compound & system & functional & remark & binding energy (positive if bound) relative to interstitial F 2.8 Å into the amorphous Al2O3 (Fermi level at the VBM of 4H-SiC) [eV] \\
\hline
V_O+F near the 4H-SiC(0001)/Al$_2$O$_3$ interface & 0.8 Å into the amorphous Al2O3 from interface 1, the Si face, (0001), of 4H-SiC against Al2O3 & r2SCAN & one site in one model; a lower structure may be missing; not checked against measurements & 2.68 \\